Computed values

PBEsol ΔSCF on HSE06 geometries predicts that a Si atom (bonded to 4 O at 1.61 to 1.63 Å; 0.4 Å into the amorphous SiO2 from the interface) in a stack of SiO2 on Si(110) (model 2) (remark: atoms' shifts narrowly missed their lab check; one small model of the interface; the frozen core made Si's shifts 12% too large in test molecules; includes this model's interface dipole) has a Si 2p binding energy shift relative to the average inside the Si layer of 3.34 eV, an initial-state Si 2p core-level shift with respect to the average line position in the Si interior of 1.59 eV and a final-state term of ΔE$_B$(Si 2p) relative to the mean line in the Si interior of 1.75 eV.